Simulation summary

crystal & symmetry & functional & shear elastic modulus [GPa] & modulus of elasticity in tension [GPa] \\
\hline
Mg6VO7 & R-3 & r²SCAN+U & 130 & 311 \\
sulfur dioxide & Aea2 & r²SCAN+rVV10 & 6 & 16 \\
chalcopyrite-ordered GaInAs$_2$ & - & r²SCAN+rVV10 & 37 & 93 \\
ZnCu$_3$Te$_4$ & I-42m & r2SCAN & 10 & 29 \\
Si$_2$TeS$_3$ & C2 & r2SCAN & 18 & 44 \\
calcium metatantalate & Pbcn & r2SCAN & 59 & 150 \\
barium iodate & Pbcn & r²SCAN+rVV10 & 25 & 62 \\
In2Te & P-3m1 & r²SCAN+rVV10 & 12 & 31 \\
CuB3SeS3 & C2/m & r2SCAN & 59 & 143 \\
CeBa$_6$O$_8$ & Fm-3m & r2SCAN & 37 & 96 \\
calcium orthostannate & Pmc2$_1$ & r2SCAN & 63 & 163 \\
CdPdAs & F-43m & r2SCAN & 9 & 26 \\
Ir$_6$RuTi & Fm-3m & r2SCAN & 227 & 558 \\
Mg3HgTe4 & P-43m & r²SCAN+rVV10 & 13 & 35 \\
Sr12Sn4OS15 & I-43m & r2SCAN & 28 & 69 \\
Ga$_2$Nb$_4$C & Fd-3m & r2SCAN & 111 & 281 \\